First-principles data

At the MACE-MPA-0 (machine-learned potential) level, Zr2NbCN2 (Cm) (Cm order with 67% unlike pairs) shows a bulk modulus of 234 GPa.